DFT results

Crystal & Symmetry & Method & Calculated band gap [eV] \\
\hline
Cu1 O5 Se2 & P2_1/c & HSE06 & 3.9 \\
Cs4V2Se7 (cesium vanadium selenide) & C2/m & HSE06 & 1.4 \\
O8 P2 Rb2 Zr1 & P-3 & HSE06 & 6.4 \\
B1 Na1 O3 Sr1 & P2_1/c & HSE06 & 5.7 \\
Y2Ni2Pd intermetallic & Immm & r²SCAN & 0.0 \\
C3H5N9 & P-1 & HSE06 & 4.5 \\
K2Ca2USe6 (potassium calcium uranium selenide) & C2/m & HSE06 & 2.1 \\
Sn2SeS3 & R-3m & HSE06 & 1.6 \\